* non-crystalline Ta₂O₅ with 4.7 surface OH groups per square nanometer, bis(ethylcyclopentadienyl)ruthenium adsorbed on a full inhibitor layer of bis(dimethylamino)dimethylsilane (bound by SiMe2(NMe2)2 + H* → SiC4H12N* + C2H7N; 3.1 per nm²), surface cell area 1.27 nm²: r²SCAN+rVV10 (remark: one patch of a glass that a learned potential made; the slab has a lower form) nearest-neighbor distance from the molecule's H to inhibitor N 2.44 Å, height of the precursor Ru atom above the topmost heavy atom of the undisturbed layer 1.5 Å, adsorbate net charge from Bader analysis 0.00 e
* hydroxylated α-cristobalite SiO₂(101) with 4.9 single silanols per nm², reaction O-HfCl3* + glycol → O-HfCl2(OCH2CH2OH)* + HCl (co-reactant's ligand exchange; following O-H* + HfCl4 → O-HfCl3* + HCl; the grafted Hf is bonded to one O and one OH of the surface), 1.63 nm² supercell: transition-state theory on RPBE//r²SCAN+rVV10 (remark: r2SCAN+rVV10 missed its lab check on barriers; a lower path may exist; the products lie above the transition state) log10(rate/s⁻¹) per free site from the gas at 1 Torr, 300 °C -1.6, log10(rate/s⁻¹) per free site from the gas at 1 Torr, 400 °C -1.5, log10 of the surface reaction rate constant in s⁻¹, starting from the adsorbed state, at 100 °C 5.1, log10 of the surface reaction rate constant in s⁻¹, starting from the adsorbed state, at 200 °C 6.6, log10 of the surface reaction rate constant in s⁻¹, starting from the adsorbed state, at 300 °C 7.6, log10 of the surface reaction rate constant in s⁻¹, starting from the adsorbed state, at 400 °C 8.3
* amorphous InGaZnO₄, Ga atom (bonded to 5 O; 3.14 Å from the defect) at an O vacancy holding two H (charge 0; as two H on metals; the missing O was bonded to 1 Ga and 2 Zn; nearest metals Zn at 1.5 Å, Zn at 2.7 Å, Zn at 2.8 Å, Zn at 3.5 Å and Ga at 3.5 Å): DFT (r2SCAN) (remark: such values missed their lab check; a learned potential made the glass; the structure isn't a minimum in HSE06; includes a lasting rearrangement of the glass) C_Q(⁷¹Ga) -13.4 MHz, η (EFG) 0.63
* H-terminated Si(001)-(2×1), reaction Si2Cl6(g) + H* → SiCl3* + SiHCl3(g) (exchange with a surface group; the two bonds swap partners) at a surface Ge atom next to Si, cell area 2.36 nm²: transition-state theory on HSE06-D3(BJ)//r²SCAN+rVV10 with a ωB97M-V cluster correction (remark: not checked against measurements; a lower path may exist) log10(r/s⁻¹) per free site from the gas at 1 Torr and 400 °C -15.4, log10(r/s⁻¹) per free site from the gas at 1 Torr and 600 °C -11.5, log10(r/s⁻¹) per free site from the gas at 1 Torr and 800 °C -9.1, log10(r/s⁻¹) per free site from the gas at 1 Torr and 1000 °C -7.4, base-10 logarithm of the forward reaction rate constant (s⁻¹) from the adsorbed complex at 400 °C -7.4, base-10 logarithm of the forward reaction rate constant (s⁻¹) from the adsorbed complex at 600 °C -2.6
* non-crystalline HfO₂ with 6.7 surface OH groups per square nanometer, reaction [C3H7O]* + HfCp(NMe2)3 → NMe2* + [C3H7O]Hf(C5H5)(NMe2)2 (HfCp(NMe2)3 = (cyclopentadienyl)tris(dimethylamido)hafnium) at a full inhibitor layer of isopropanol (bound by iPrOH + OH* → C3H7O* + H2O; 5.0 per nm²), less one molecule per cell,, 1.19 nm² supercell, gas pressure 10 Pa: transition-state theory on optB88-vdW//r²SCAN+rVV10 (remark: not checked against measurements; from a constrained structure, not a true saddle; one patch of a glass that a learned potential made; with estimated vibrations) activation energy of the reaction from the adsorbed state, from the local Arrhenius slope at 250 °C 4.25 eV, log10 of the forward rate constant from the adsorbed state (s⁻¹) at 250 °C -32.9, log10 γ (γ = reaction probability per collision) at 250 °C -43.9
* Cl occupying the oxygen site in amorphous 4:2:3 In-Ga-Zn oxide, Fermi level at the conduction-band minimum, relative to ½Cl₂ and ½O₂: DD-PBE0 (remark: a learned potential made the glass; not checked against measurements; some of its traps are shallow in r2SCAN, and may ionise in a larger cell) std. dev. of formation energy over sites, q = -1 0.66 eV
* (0001) surface of fluorinated α-Al₂O₃, 15.3 bridging fluorine atoms per nm², with a further 5.8 HF per nm² adsorbed, removal of one surface atom as H2O(g), 1.37 nm² supercell: r²SCAN+rVV10 (remark: not checked against measurements; a rebuilt layer, which a real surface needn't reach; an upper bound) energy of removal at the most favourable site found, using surface ligands where any are needed 1.55 eV
* otherwise H-covered Si(001) with a (2×1) reconstruction, reaction Si2H6(g) → SiH3* + SiH3* (dissociative adsorption; SiH3 goes to the P atom and SiH3 to the Si atom) at the two atoms of one dimer (bare Si and bare P), 2.36 nm² supercell: HSE06-D3(BJ)//r²SCAN+rVV10 (remark: r2SCAN+rVV10 missed its lab check on barriers) barrier height referenced to the adsorbed state 0.58 eV, energy of the transition state above the separated reactants -0.04 eV, ΔE‡_overall, largest rise from any state to a subsequent one 0.58 eV
* SiH₄* dissociation to SiH₃* + H* on Si/Ir(111) with 7.8 Si atoms/nm², supercell area of 1.03 nm²: RPBE//rev-vdW-DF2 E_a of the reverse step, with the products adsorbed apart as the reference 1.36 eV, E_TS relative to the gas-phase reactant 0.53 eV
* amorphous oxide with a metal composition of In:Ga:Zn = 3:1:2, In atom (bonded to 6 O at 2.04 to 2.63 Å), quenched structure 4, no defects: LAK on r²SCAN geometries (remark: such values missed their lab check, which had only other elements; a learned potential made the glass; the sign means little, as η is near 1) ¹¹⁵In quadrupolar coupling constant C_Q -150 MHz
* sinoite (Si₂N₂O), missing Si atom (v_{Si}), net spin moment: 1 μB for charge +1, 0 μB for charge 0: DD-r²SCAN (remark: such barriers missed their lab check, and real ones can be far lower) ΔE_b for h⁺ capture (Marcus), initial charge state 0 0.22 eV
* amorphous Si₃N₄ with 4.3 NH₂ and 4.3 NH per 100 Å² of surface, reaction N-[C3H7Cl2Si]* + HfCl4 → N-HfCl3* + [C3H7Cl2Si]Cl at a full inhibitor layer of trichloro(propyl)silane (bound by Si(nPr)Cl3 + H* → SiC3H7Cl2* + HCl; 2.6 per nm²), surface cell area 1.16 nm²: HSE06-D3(BJ)//r²SCAN+rVV10 (remark: not checked against measurements; its edge-sharing tetrahedra may be unusually reactive; one patch of a glass that a learned potential made; the slab has a lower form) reaction energy with the products still adsorbed, referenced to the separated reactants 0.18 eV, overall reaction energy, separated reactants to separated products 0.82 eV